First-principles data

Crystal, Case, Functional, Remark, "log k (base 10, k in s⁻¹) for the surface reaction from the adsorbed state at 250 °C"
clean (110) facet of W, "reaction Ru(tmm)(CO)3 → Ru(tmm)(CO)2* + CO* (Ru(tmm)(CO)3 = tricarbonyl(trimethylenemethane)ruthenium) at a full inhibitor layer of acetic acid (bound by AcOH → C2H3O2* + ½ H2; 7.4 per nm²), 1.48 nm² cell, gas at 10 Pa", transition-state theory on optB88-vdW//r²SCAN+rVV10, "not checked against measurements; from a constrained structure, not a true saddle; with estimated vibrations", -56.9
bare Cu(111), "reaction [C4H10O3P]* + Ru(dmbd)(CO)3 → [C4H10O3P]Ru(dmbd)(CO)2* + CO (Ru(dmbd)(CO)3 = tricarbonyl(2,3-dimethylbutadiene)ruthenium) at a full inhibitor layer of butylphosphonic acid (bound by BuPO3H2 → PC4H10O3* + ½ H2; 5.4 per nm²), less one molecule per cell,, 1.48 nm² cell, gas at 10 Pa", transition-state theory on rev-vdW-DF2//r²SCAN+rVV10, "not checked against measurements; from a constrained structure, not a true saddle; the reference layer relaxed to a lower form; with estimated vibrations", -23.8
amorphous SiO2 film surface with an areal OH density of 4.1/nm², "reaction [C4H12NSi]* + Ru(PhEt)(Et-chd) → [C4H12NSi]Ru(PhEt)* + Et-chd (Ru(PhEt)(Et-chd) = (1-ethyl-1,4-cyclohexadiene)(ethylbenzene)ruthenium) at a full inhibitor layer of bis(dimethylamino)dimethylsilane (bound by SiMe2(NMe2)2 + H* → SiC4H12N* + C2H7N; 2.1 per nm²), less one molecule per cell,, 1.45 nm² cell, gas at 10 Pa", transition-state theory on optB88-vdW//r²SCAN+rVV10, "not checked against measurements; a spectator ligand has slipped on or left its metal; from a constrained structure, not a true saddle; one patch of a glass that a learned potential made; the reference layer relaxed to a lower form; the slab has a lower form; the true top may be higher; with estimated vibrations", -22.9
amorphous HfO2 film surface with an areal OH density of 6.7/nm², "reaction O-H* + HfCp(NMe2)3 → O-Hf(C5H5)(NMe2)2* + HNMe2 (HfCp(NMe2)3 = (cyclopentadienyl)tris(dimethylamido)hafnium) at a full inhibitor layer of trimethoxy(propyl)silane (bound by Si(nPr)(OMe)3 + H* → SiC5H13O2* + CH4O; 2.5 per nm²), 1.19 nm² cell, gas at 10 Pa", transition-state theory on optB88-vdW//r²SCAN+rVV10, "not checked against measurements; from a constrained structure, not a true saddle; one patch of a glass that a learned potential made; with estimated vibrations", -31.6
non-crystalline Si3N4 with 4.3 surface NH2 and 4.3 surface NH per square nanometer, "reaction RuO4 → RuO4* (in which the surface's Si-N bond parts) at a full inhibitor layer of trichloro(propyl)silane (bound by Si(nPr)Cl3 + H* → SiC3H7Cl2* + HCl; 2.6 per nm²), less one molecule per cell,, 1.16 nm² cell, gas at 10 Pa", transition-state theory on optB88-vdW//r²SCAN+rVV10, "not checked against measurements; a structure isn't fully relaxed; from a constrained structure, not a true saddle; its edge-sharing tetrahedra may be unusually reactive; its electronic state is in doubt; one patch of a glass that a learned potential made; the slab has a lower form; with estimated vibrations", -22.5
clean (0001) facet of Ru, "reaction Mo(NtBu)2(NMe2)2 → Mo(NtBu)(NMe2)2* + NtBu* (Mo(NtBu)2(NMe2)2 = bis(tert-butylimido)bis(dimethylamido)molybdenum), 1.57 nm² cell, gas at 10 Pa", transition-state theory on rev-vdW-DF2//r²SCAN+rVV10, this method missed its lab check on sticking probabilities; other bonds change too; with estimated vibrations, 10.7
amorphous Al2O3 with 7.2 OH per nm², "reaction [C5H7O2]* + AlMe2(OiPr) → Me* + [C5H7O2]AlMe(OiPr)* (AlMe2(OiPr) = isopropoxodimethylaluminium) at a full inhibitor layer of acetylacetone (enol) (bound by Hacac + OH* → C5H7O2* + H2O; 3.6 per nm²), 1.11 nm² cell, gas at 10 Pa", transition-state theory on HSE06-D3(BJ)//r²SCAN+rVV10, not checked against measurements; a higher saddle may lie on the way; an unconfirmed saddle; one patch of a glass that a learned potential made; the slab has a lower form; with estimated vibrations, -10.2
amorphous TiO2 film surface with an areal OH density of 4.1/nm², "reaction [C5H7O2]* + Hf(NMe2)4 → NMe2* + [C5H7O2]Hf(NMe2)3* (Hf(NMe2)4 = tetrakis(dimethylamido)hafnium) at a full inhibitor layer of acetylacetone (enol) (bound by Hacac + OH* → C5H7O2* + H2O; 2.0 per nm²), less one molecule per cell,, 1.46 nm² cell, gas at 10 Pa", transition-state theory on optB88-vdW//r²SCAN+rVV10, "not checked against measurements; from a constrained structure, not a true saddle; one patch of a glass that a learned potential made; with estimated vibrations", -0.3